## Ti2AuGa2 (P4/mbm)
r2SCAN results
resistivity × MFP, worst axis: 49.6 ×10⁻¹⁶ Ω m²

## Mn3PaO6 (P1)
r²SCAN+U results
O 2p orbital occupancy per atom: 4.9
VBM-referenced center of mass of the occupied O 2p partial DOS: -3.50 eV